First-principles data

Q: What does DFT (r2SCAN) give for the beryllium-sulfur pair (Be(Al)–S(N)) in AlN (charge 0, atom: Al with 3 N at 1.85 to 1.86 Å and 1 S at 2.24 Å, 2.2 Å from the defect)?
A: The net Bader charge on Al in the ground state is 2.38 e and the Al Bader charge variation ΔQ with respect to the perfect lattice is -0.02 e.